Tb(0001) (P6$_3$/mmc) on top of W(110) (Im$\bar{3}$m) | r2SCAN+rVV10 | work of separation: 3.62 J/m² | shortest distance across: 2.83 Å | contact potential: -1.62 eV
Fm-3m CoSi2(111) on P-4m2 AlGaAs2(112) [zincblende (110)] | r2SCAN+rVV10 (remark: this method failed a lab check: work of separation) | work of separation: 1.55 J/m²
Im-3m Na(110) on P213 CoSi(110) | r2SCAN+rVV10 | work of separation: 1.54 J/m² | shortest distance across: 2.79 Å | contact potential: -2.16 eV
P63/mmc CaIn2P2(0001) on Fm-3m SrF2(111) | r2SCAN+rVV10 | work of separation: 0.400 J/m² | shortest distance across: 3.32 Å | interface dipole: 0.349 eV
I41/a BaWO4(001) on I4/mmm BaO2(001) | r2SCAN+rVV10 | work of separation: 0.735 J/m² | shortest distance across: 2.73 Å | interface dipole: 0.564 eV
CoSi(110) (P2$_1$3) on top of BaHBr(001) (P4/nmm), coincidence cell 2 | r2SCAN+rVV10 (remark: this method failed a lab check: work of separation) | work of separation: 0.274 J/m²
Nb$_3$Sn(111) (Pm$\bar{3}$n) on top of Bi$_2$Te$_2$Se(0001) (R$\bar{3}$m) | r2SCAN+rVV10 (remark: this method failed a lab check: work of separation) | work of separation: 2.25 J/m²
LiPd(10$\bar{1}$1) (P$\bar{6}$m2) on top of Sn(101) (I4$_1$/amd), coincidence cell 4 | r2SCAN+rVV10 | work of separation: 1.88 J/m² | shortest distance across: 2.59 Å | contact potential: -0.415 eV
TaO$_2$(101) (P4$_2$/mnm) on top of CaP(10$\bar{1}$0) (P$\bar{6}$2m), coincidence cell 2 | r2SCAN+rVV10 (remark: this method failed a lab check: work of separation) | work of separation: 1.78 J/m²
ScSb(100) (Fm$\bar{3}$m) on top of Ag$_2$F(10$\bar{1}$0) (P$\bar{3}$m1) | r2SCAN+rVV10 | work of separation: 1.60 J/m² | shortest distance across: 1.98 Å | contact potential: -0.682 eV
V(111) (Im$\bar{3}$m) on top of WS$_2$(0001) (P6$_3$/mmc) | r2SCAN+rVV10 (remark: this method failed a lab check: work of separation) | work of separation: 1.58 J/m²
PtAl(100) (P2$_1$3) on top of VP(10$\bar{1}$0) (P6$_3$/mmc) | r2SCAN+rVV10 | work of separation: 2.14 J/m² | shortest distance across: 2.28 Å | contact potential: -0.308 eV